OH-terminated α-quartz SiO2(0001) (geminal silanols, 9.7 OH/nm²), etch step (*O)2SiCl2 + HCl(g) → (*O)SiCl3 + *OH (HCl breaking the Si-O back bond), computational cell spanning 1.44 nm² in the surface plane | r²SCAN+rVV10 (remark: not checked against measurements) | binding energy of the reactant to the surface (negative if bound): -0.30 eV | ΔE (separated reactants → product): 0.86 eV | reaction energy at the most favourable site found (product relative to separated reactants): 0.15 eV